Calculated properties

Q: What does r²SCAN give for H at an interstitial site in low-density amorphous InGaZnO4, ρ = 5.53 g cm⁻³ (H attached to Zn (1.65 Å) and a second Zn (1.74 Å), 2.91 Å from the closest O, charge state q = -1) (remark: a learned potential made the glass; this method's wavenumbers just missed their lab check)?
A: The ω_max of H (harmonic) is 1638 1/cm and the Bader net charge on hydrogen is -0.43 e.

Task: estimate the r²SCAN result for interstitial H in amorphous In-Ga-Zn oxide (In:Ga:Zn = 4:1:1) (charge -1, with H bonded to In at 1.88 Å, In at 1.99 Å, and 2.69 Å from the nearest O) (remark: a learned potential made the glass; this method's wavenumbers just missed their lab check).
Answer: ω_max of H (harmonic) 1404 1/cm and Bader net charge on hydrogen -0.44 e

Q: What does r²SCAN give for V_OH defect (one H inside an O vacancy) in a-In-Ga-Zn-O with In:Ga:Zn = 5:1:3 (charge state +1, H–Zn bond 1.66 Å, H–In bonds 2.03 and 2.20 Å, shortest H–O distance 2.76 Å) (remark: a learned potential made the glass; this method's wavenumbers just missed their lab check)?
A: The ω_max of H (harmonic) is 1489 1/cm and the Bader net charge on hydrogen is -0.48 e.

Task: estimate the r²SCAN result for H interstitial in an amorphous Ga-Zn mixed oxide (Ga:Zn = 1:2 by moles of metal) (H attached to Zn (1.64 Å) and a second Zn (1.66 Å), 2.58 Å from the closest O, charge state q = -1) (remark: a learned potential made the glass; this method's wavenumbers just missed their lab check).
Answer: ω_max of H (harmonic) 1796 1/cm and Bader net charge on hydrogen -0.46 e